DFT results

[GW (G0W0 from PBEsol)] tetragonal Al2Os (space group I4/mmm, No. 139), biaxial ε_∥ = -1%, (110) plane: calculated band gap E_g = 0.88 eV